First-principles data

CsLiSeCl6 [P312] was studied in hybrid DFT (HSE06), where its computed minimum vertical gap between the valence and conduction bands equals 3.98 eV, its computed energy gap including spin-orbit interaction equals 3.75 eV and its computed smallest same-k valence-to-conduction gap with SOC equals 3.82 eV.